DFT results

Within r²SCAN, Zr2NbAl (P4/mmm) is found to have a permittivity at 633 nm (ε1) of 3.1 and a permittivity at 633 nm (ε2) of 20.
BaSrIn2 (Fm-3m) was studied in r²SCAN, where its permittivity at 633 nm (ε1) equals -6.1 and its permittivity at 633 nm (ε2) equals 16.